DFT results

| compound | case | functional | remark | intrinsic activation energy of the surface step, from the adsorbed reactant [eV] |
|---|---|---|---|---|
| the reaction NH3* → NH2* + H* on Mo(110) precovered with 12.5 CO per nm² | 1.12 nm² cell | RPBE//rev-vdW-DF2 | the reactant is unbound in this method, so this means little | 1.27 |